| Formula | Symmetry | Case | Functional | Result |
|---|---|---|---|---|
| W3Mo5N8 | P-6m2 | +1.5% uniaxial strain along [0001] | DFT (PBEsol) | atomic volume 10.0 Å³ per atom |
| NiSi₂Ta | Pmm2 | - | DFT (PBEsol) | density of electronic states g(E) within roughly 0.4 eV on either side of the Fermi level 0.419 states/eV per atom |